crystal & symmetry & case & method & remark & result \\
\hline
cubic Rh3LaB & Pm-3m & C_B, 1/8 substitution & r2SCAN & doubtful & N(E) within ~0.4 eV of E_F 0.480 states/eV per atom \\
Al2AsSb & P3m1 & - & PBE+D3 & doubtful: it includes the strain energy of another functional's geometry & ΔE_f -0.29 eV per atom \\
trigonal CoAuAs2 & P-3m1 & - & rSCAN & - & N(E) within ~0.4 eV of E_F 0.629 states/eV per atom \\
tetragonal InAlCdTe4 & I-4 & - & PBEsol+D3(BJ) & - & ΔE_f -0.29 eV per atom \\
orthorhombic BiSbS3 & Pnma & sheet, layer count 1 & RPBE+D3 & - & E_vac − E_VBM 5.55 eV \\
WMo3Se6Te2 & - & sheet & PBE & doubtful & E_vac − E_CBM 3.66 eV \\
hexagonal NbHfCN & P-6m2 & N_i^{×}, 32-site supercell & PBEsol & - & maximum host-atom displacement 0.656 Å \\
lanthanum monoselenide & - & (001) film, thickness of about 9 Å, with substitution of the outermost La by Mn & PW91 & - & theoretical E_gap 0.00 eV \\
In2S3 & R-3m & sheet, 3 layers & revPBE+D3 & - & E_vac − E_VBM 6.53 eV \\
monoclinic Al2In2N3P(010) & Cm & film thickness 8.8 Å & PBEsol & - & surface energy 1.00 J/m2 \\
orthorhombic WVSi4(010) & Cmmm & film thickness 7.8 Å & r2SCAN & - & vacuum work function 4.41 eV \\
TiMoTe4 & Pmn21 & - & rev-vdW-DF2 & - & ΔE_f -0.40 eV per atom \\